First-principles data

GeV2O4 (Fd-3m), (211) surface; r2SCAN+U; surface energy γ: 1.12 J/m2
CaSn2S2 (P-3m1); r2SCAN+rVV10; magnetic moment per atom: 0.00 μB/atom
delta-AuSn (P63/mmc); Meep, on r2SCAN; image contrast of the mask's dense lines: 93.4 %; mask-induced best-focus difference between two pitches: 14.2 nm
Li6BeO4 (P63mc, hexagonal); r2SCAN meta-GGA; minimum eigenvalue of the thermal expansion tensor at T = 300 K calculated with r2SCAN: 15.8 10⁻⁶/K; highest linear thermal expansivity over all directions at 300 K from r2SCAN: 20.3 10⁻⁶/K
SnGe2Te3 (P3m1, trigonal); r2SCAN+rVV10; bulk elastic modulus: 37 GPa
HgZnTe2 (Pna21); r2SCAN+rVV10; volume: 31.2 Å³/atom
MgCd2As2 (P42/nmc, tetragonal); r2SCAN+rVV10; density: 5.36 g cm⁻³; energy above the lowest-energy combination of other phases: 2 meV/atom; crystal binding energy relative to isolated atoms: 2.48 eV/atom
NiPt3O4 (Cmmm, orthorhombic); r2SCAN+U; bulk elastic modulus: 186 GPa
Sc3Zr5N (P3m1); r2SCAN meta-GGA (remark: the magnetic order is undecided); largest local moment: 0.28 Bohr magnetons; saturation magnetisation μ_0M_s: 0.09 T; absolute value of the spin polarization at EF: 22 %; ferromagnetic stabilization energy relative to the lowest competing magnetic order: -1 meV per magnetic atom
Ti3W2MoC6 (R-3m, rhombohedral); r2SCAN meta-GGA; calculated VBM–CBM gap: 0.00 eV
Sc2AsTe (P63/mmc); r2SCAN meta-GGA; E_form: -1.55 eV/atom
Mg2ReC2 (Pnma), (010) surface; r2SCAN meta-GGA; electron work function: 4.19 eV
Cd3Sb2O8 (P-1, triclinic); r2SCAN meta-GGA; density: 6.97 g cm⁻³; crystal binding energy relative to isolated atoms: 3.83 eV/atom
KCuMgSiS4 (Pc, monoclinic); r2SCAN, of the electrons alone, at long wavelengths; refractive index anisotropy (Δn): 0.045; refraction index: 2.169
TiWMo2O8 (Cmc21); r2SCAN with the gap of HSE06, with independent particles; 633 nm k value of the film: 0.00; index of refraction of the film at 633 nm: 3.35
MgCo2MnO6 (R3, rhombohedral), temperature: 300, mass of: Co, mass: 27.0; Boltzmann equation in r2SCAN+U, with Co's mass set to 27 (remark: without scattering by spins); directionally averaged κL at 300 K from the r2SCAN+U phonon BTE with one element's mass altered: 34.05 W m-1 K-1; phonon thermal conductivity κph in the best heat-conducting direction at 300 K with the mass of one atomic species altered (Boltzmann transport, r2SCAN with a Hubbard U correction): 38.16 W m-1 K-1; lattice thermal conductivity along the least conductive direction at 300 K (BTE, r2SCAN+U, atomic mass of one element modified): 31.99 W m-1 K-1; lattice thermal conductivity anisotropy ratio κ_max/κ_min at 300 K (BTE, r2SCAN+U, one element's mass changed): 1.19; average κL without isotope scattering at 300 K (r2SCAN+U BTE, one element's mass changed): 34.56 W m-1 K-1; κ_lat(300 K) along the a axis from the BTE with r2SCAN+U force constants and mass substitution on one element: 31.99 W m-1 K-1
LiMgCoNiGe2 (P4mm, tetragonal); r2SCAN meta-GGA; volume: 15.0 Å³/atom
LiAl2TaN4 (Pmn21, orthorhombic); DD-r2SCANH with spin-orbit coupling; DD-r²SCANH direct–fundamental gap difference Eg,dir − Eg: 0.22 eV
LiCaBr3Cl2 (P21); HSEsol; calculated smallest direct gap: 2.77 eV; calculated band gap in the presence of spin-orbit coupling: 2.74 eV; density: 2.89 g cm⁻³; energy above the lowest-energy combination of other phases: 53 meV/atom
LiCa2Ni3H9 (P-3m1, trigonal); DFT (PBEsol); volume: 7.9 Å³/atom
Ni3Ge2 (P-6m2); DFT (PBEsol); G: 63 GPa; Young's modulus (Y): 169 GPa
stibiocolumbite (NbSbO4); HSE06 hybrid DFT; calculated VBM–CBM gap: 3.74 eV [lab value: band gap = 3.12 eV (powder)]
Li2CuBi (F-43m), (111) surface; r2SCAN meta-GGA; surface energy γ: 0.51 J/m2
CaSi(BO3)2 (R-3); G₀W₀@r2SCAN; minimum vertical band gap from one-shot GW with spin-orbit coupling: 9.53 eV; calculated Eg,dir − Eg (G0W0+SOC): 0.09 eV
AcOF (211) (F-43m, cubic); r2SCAN meta-GGA; surface energy γ: 1.00 J/m2
Bi2PdGeSb2O12 (P312, trigonal); r2SCAN+rVV10; bulk elastic modulus: 159 GPa
TiC4 (R-3m, rhombohedral); r2SCAN meta-GGA; magnetic moment per atom: 0.00 μB/atom
La2NiSe2S2 (I4/mmm, tetragonal), neutral S vacancy defect (VS); r2SCAN meta-GGA; neutral vacancy formation energy E_f for the highest-electronegativity element: 2.07 eV; M_tot(with vacancy) − M_tot(pristine): 0.00 Bohr magnetons
Na3BeF5 (112) (I4/mcm, tetragonal); r2SCAN meta-GGA (remark: perhaps lowered by a distortion); surface energy γ: 0.50 J/m2
Zn2Sc2O5 (R3m, rhombohedral); r2SCAN meta-GGA; highest principal lattice thermal conductivity (LTC) at 300 K from an r2SCAN phonon BTE calculation: 11.86 W m-1 K-1
Tl3VO4 (P63, hexagonal); r2SCAN meta-GGA; mean refractive index change per unit pressure: 176.04 10⁻³ per GPa; largest stress-optical coefficient: 43.16 per TPa; maximum Brillouin figure of merit n⁷p²/(ρv): 1710.2 10⁻⁹ m² s/kg
B20 NiSi (P213, cubic); r2SCAN meta-GGA; density: 6.48 g cm⁻³; energy above the lowest-energy combination of other phases: 108 meV/atom; crystal binding energy relative to isolated atoms: 5.03 eV/atom; total density of states (TDOS) at EF: 0.30 per eV per atom [lab value: NiSi (orthorhombic, Pnma): density = 5.92 g/cm³ (theoretical density)]